First-principles data

Crystal; Symmetry; System; Method; Result
Ge9Si; I-4m2, tetragonal; +2.25% shear strain between [100] and [001]; GFN1-xTB (tight binding); "energy relative to the unstrained cell 1.547 meV/atom; shear stress 0.913 GPa"
Si2GeSn; P-4m2, tetragonal; +2.4% biaxial strain in the (001) plane, other dimensions held; PET-OMat-S (machine-learned potential); "energy relative to the unstrained cell 11.98 meV/atom; mean in-plane stress, positive in tension 3.054 GPa"
MgZnO2; R-3m; -2.4% biaxial strain in the (0001) plane, other dimensions held; PBE; "energy relative to the unstrained cell 15.24 meV/atom; mean in-plane stress, positive in tension -10.46 GPa"
MoWS4; -; 2D sheet, -1.5% biaxial strain in its plane; GFN1-xTB (tight binding); "energy relative to the unstrained cell 5.353 meV/atom; mean in-plane stress, positive in tension -1.953 N/m"
MoRu3; P3m1; +2% uniaxial strain along [0001]; r2SCAN; "energy relative to the unstrained cell 8.758 meV/atom; uniaxial stress, positive in tension 9.982 GPa"
Sn6Cu5Co; R-3, rhombohedral; -1.5% biaxial strain in the (0001) plane; SevenNet-l3i5 (machine-learned potential); "energy relative to the unstrained cell 3.011 meV/atom; mean in-plane stress, positive in tension -1.700 GPa"
Fe3Co4Ni2Si3; P-3m1; -1% biaxial strain in the (0001) plane; MACE-MPA-0 (machine-learned potential); "energy relative to the unstrained cell 3.117 meV/atom; mean in-plane stress, positive in tension -4.547 GPa"
dolomite-type SrB2SnO6; R-3, rhombohedral; +1% biaxial strain in the (0001) plane; PBE; "energy relative to the unstrained cell 1.549 meV/atom; mean in-plane stress, positive in tension 2.213 GPa"